DFT results

cubic Ni6In2C [Fm-3m], neutral Vac_C center, cell size N_atoms = 36; r2SCAN; mean outward NN displacement Δr around the defect: -0.019 Å; largest host-atom relaxation distance: 0.042 Å
trigonal CdHgSTe [P3m1], neutral Vac_S center (site 2 of 3), cell size N_atoms = 36; r2SCAN; mean outward NN displacement Δr around the defect: -0.035 Å; largest host-atom relaxation distance: 1.748 Å
monoclinic CdZn5S6 [Cm], neutral Vac_S center (site 2 of 6), cell size N_atoms = 24; r2SCAN; mean outward NN displacement Δr around the defect: -0.154 Å; largest host-atom relaxation distance: 0.802 Å
orthorhombic CoPdNi14 [Amm2], neutral Vac_Ni center (site 5 of 7), cell size N_atoms = 48; r2SCAN; mean outward NN displacement Δr around the defect: -0.027 Å; largest host-atom relaxation distance: 0.088 Å